DFT results

amorphous In68Zn32 oxide; r2SCAN+rVV10 (remark: a learned potential made the glass; this method failed its lab check; its conductivities tend to be low); κ at 300 K in the Allen-Feldman model 0.813 W m⁻¹ K⁻¹; thermal diffusivity (300 K) 0.317 mm²/s
glassy Pb-Bi-Ga-O (cation ratio Pb:Bi:Ga = 40:35:25); r2SCAN+rVV10 (remark: a learned potential made the glass; this method failed its lab check; its conductivities tend to be low); κ at 300 K in the Allen-Feldman model 0.390 W m⁻¹ K⁻¹; thermal diffusivity (300 K) 0.204 mm²/s
glassy Hf-Zr-Al-Nb-O (cation ratio Hf:Zr:Al:Nb = 50:27:13:10); r2SCAN+rVV10 (remark: a learned potential made the glass; this method failed its lab check; its conductivities tend to be low); κ at 300 K in the Allen-Feldman model 0.866 W m⁻¹ K⁻¹; thermal diffusivity (300 K) 0.347 mm²/s
glassy Si0.893C0.107:H (25 at.% H, density 2.216 g/cm³); r2SCAN+rVV10 (remark: a learned potential made the glass; the alloy has partly unmixed; this method failed its lab check; its conductivities tend to be low); κ at 300 K in the Allen-Feldman model 0.632 W m⁻¹ K⁻¹; thermal diffusivity (300 K) 0.351 mm²/s
glassy Hf-Al-Ti-O (cation ratio Hf:Al:Ti = 69:18:13); r2SCAN+rVV10 (remark: a learned potential made the glass; this method failed its lab check; its conductivities tend to be low); κ at 300 K in the Allen-Feldman model 0.859 W m⁻¹ K⁻¹; thermal diffusivity (300 K) 0.333 mm²/s
glassy Al25.9Si15.9O33.2N25; r2SCAN+rVV10 (remark: a learned potential made the glass; this method failed its lab check; its conductivities tend to be low); κ at 300 K in the Allen-Feldman model 1.30 W m⁻¹ K⁻¹; thermal diffusivity (300 K) 0.588 mm²/s
amorphous B59N30H11 at 1.821 g/cm³; r2SCAN+rVV10 (remark: a learned potential made the glass; this method failed its lab check; its conductivities tend to be low); κ at 300 K in the Allen-Feldman model 1.10 W m⁻¹ K⁻¹; thermal diffusivity (300 K) 0.603 mm²/s
glassy germanium-antimony-tellurium (5 at.% Ge, 26 at.% Sb and 69 at.% Te); r2SCAN+rVV10 (remark: a learned potential made the glass; this method failed its lab check; its conductivities tend to be low); κ at 300 K in the Allen-Feldman model 0.162 W m⁻¹ K⁻¹; thermal diffusivity (300 K) 0.140 mm²/s
glassy Mg-doped Ga2O3 (5 cation % Mg); r2SCAN+rVV10 (remark: a learned potential made the glass; this method failed its lab check; its conductivities tend to be low); κ at 300 K in the Allen-Feldman model 0.906 W m⁻¹ K⁻¹; thermal diffusivity (300 K) 0.352 mm²/s
glassy IGTO (Sn:Ga:In = 49:40:11); r2SCAN+rVV10 (remark: a learned potential made the glass; this method failed its lab check; its conductivities tend to be low); κ at 300 K in the Allen-Feldman model 0.832 W m⁻¹ K⁻¹; thermal diffusivity (300 K) 0.332 mm²/s
amorphous Si61B33H6 at 2.066 g/cm³; r2SCAN+rVV10 (remark: a learned potential made the glass; this method failed its lab check; its conductivities tend to be low); κ at 300 K in the Allen-Feldman model 0.622 W m⁻¹ K⁻¹; thermal diffusivity (300 K) 0.358 mm²/s
glassy Si35.7Ba2.7O37N24.7; r2SCAN+rVV10 (remark: a learned potential made the glass; this method failed its lab check; its conductivities tend to be low); κ at 300 K in the Allen-Feldman model 0.921 W m⁻¹ K⁻¹; thermal diffusivity (300 K) 0.506 mm²/s